First-principles data

Compound  Space group  Functional  Result
GdS2H2Br  P2_1/m  r2SCAN+rVV10  nearest neighbours (H–S) 1.35 Å; nearest neighbours (H–Br) 2.77 Å; nearest neighbours (Gd–S) 2.83 Å
CuSO4  P21/m  r2SCAN+rVV10  nearest neighbours (S–O) 1.45 Å; nearest neighbours (Cu–O) 1.98 Å
In9Rh2  P2_1/c  DFT (r2SCAN)  nearest neighbours (Rh–In) 2.66 Å
NbPd4Cu5  P-1  DFT (r2SCAN)  nearest neighbours (Cu–Cu) 2.59 Å; nearest neighbours (Nb–Pd) 2.60 Å; nearest neighbours (Pd–Cu) 2.61 Å
TaCu2LaRa2O8  P4/mmm  r2SCAN+U  nearest neighbours (Ta–O) 1.96 Å; nearest neighbours (Cu–O) 2.01 Å; nearest neighbours (La–O) 2.53 Å; nearest neighbours (Ra–O) 2.86 Å
AlAuTe2  P4_2/m  r2SCAN+rVV10  nearest neighbours (Au–Te) 2.59 Å; nearest neighbours (Al–Te) 2.66 Å
Pd2MgSc2  P4/mbm  DFT (r2SCAN)  nearest neighbours (Sc–Pd) 2.74 Å; nearest neighbours (Mg–Pd) 2.92 Å
MnAs4S7  C2/m  r2SCAN+rVV10  nearest neighbours (As–S) 2.28 Å; nearest neighbours (Mn–S) 2.49 Å
CdPtEu  Pnma  DFT (r2SCAN)  nearest neighbours (Pt–Cd) 2.82 Å; nearest neighbours (Eu–Pt) 3.10 Å
Ta3NbFe8  R3m  DFT (r2SCAN)  nearest neighbours (Fe–Fe) 2.42 Å; nearest neighbours (Ta–Fe) 2.83 Å; nearest neighbours (Nb–Fe) 2.85 Å
Ba8SrMg2  C2/m  DFT (r2SCAN)  nearest neighbours (Ba–Mg) 3.66 Å; nearest neighbours (Ba–Sr) 4.15 Å
Ba3Ce2NpN6  C2/m  DFT (r2SCAN)  nearest neighbours (Np–N) 2.21 Å; nearest neighbours (Ce–N) 2.48 Å; nearest neighbours (Ba–N) 2.86 Å